DFT results

We ran r2SCAN+rVV10 on Zr(NMe2)4 adsorbed on bare amorphous InGaZnO4 (coverage 0.86 per nm², intact) (remark: partly dissociated, with a bond stretched by over 18%; one small patch, and a learned potential made the glass) and found that its largest C-H bond length change upon adsorption is -0.011 Å.